Calculated properties

At the DFT-LDA level, a (010)-oriented orthorhombic Cu2NiO3 surface (space group Pmmn, orthorhombic) (film 9.3 angstroms in thickness) (remark: not the ground state) shows a theoretical bandgap energy of 0.00 eV.